{"formula": "trigonal PbO2", "sg": "No. 164", "xc": "DD-RSH-CAM with spin-orbit coupling", "computed excess of the least direct gap over the band gap by DD-RSH-CAM [eV]": 0.22}
{"formula": "KI", "sg": "Pm-3m", "xc": "DD-RSH-CAM with spin-orbit coupling", "computed excess of the least direct gap over the band gap by DD-RSH-CAM [eV]": 0.15}
{"formula": "hexagonal RbAs4O6I", "sg": "No. 191", "xc": "DD-RSH-CAM with spin-orbit coupling", "computed excess of the least direct gap over the band gap by DD-RSH-CAM [eV]": 0.60}
{"formula": "rock salt ZnS", "sg": "No. 225", "xc": "DD-RSH-CAM with spin-orbit coupling", "computed excess of the least direct gap over the band gap by DD-RSH-CAM [eV]": 2.51}
{"formula": "orthorhombic Ca5Sb3F", "sg": "No. 62", "xc": "DD-RSH-CAM with spin-orbit coupling", "computed excess of the least direct gap over the band gap by DD-RSH-CAM [eV]": 0.00}
{"formula": "KMgCl3", "sg": "Pm-3m", "xc": "DD-RSH-CAM", "computed excess of the least direct gap over the band gap by DD-RSH-CAM [eV]": 0.47}
{"formula": "CdI2-type MgBr2", "sg": "P-3m1", "xc": "DD-RSH-CAM with spin-orbit coupling", "computed excess of the least direct gap over the band gap by DD-RSH-CAM [eV]": 0.00}
{"formula": "trigonal Sr2Bi2S5", "sg": "No. 164", "xc": "DD-RSH-CAM with spin-orbit coupling", "computed excess of the least direct gap over the band gap by DD-RSH-CAM [eV]": 0.00}